Simulation summary

| Compound | Symmetry | Method | Remark | net spin moment [μB/atom] |
|---|---|---|---|---|
| F6FePt | R-3 | r2SCAN+U | the magnetic order is undecided | 0.50 |